Simulation summary

Compound & Symmetry & System & Theory & Result \\
\hline
MoRe$_{3}$O$_{12}$ & Im-3m & - & DFT (PBEsol) & lowest Γ-point phonon frequency excluding acoustic modes (imaginary reported as negative) 51.75 cm-1 \\
ordered Ta$_{0.25}$Nb$_{0.75}$Co$_{2}$ & P-4m2 & (001)-plane biaxial strain: -3%, cell clamped out of plane & DFT (PBE) & density of states within about 0.4 eV of the Fermi energy 1.325 states/eV per atom; E$_{strained}$ − E$_{unstrained}$ 40.00 meV atom⁻¹; direction-averaged in-plane stress σ$_{ip}$ (positive for tension) -19.19 GPa \\
AlGa$_{5}$P$_{6}$ & P3m1 & -1% biaxial strain parallel to (0001) & PET-OMat-S (machine-learned potential) & cell volume per atom 20.6 Å3/atom \\
GeSn2N4 & P21/m & +3% biaxial strain in the (001) plane, other dimensions held & DFT (PBE) & mean nearest-neighbour (NN) spacing 1.973 Å; shortest N–neighbor distance in the first coordination shell 1.871 Å; distance from N to its farthest first-shell neighbor 2.105 Å \\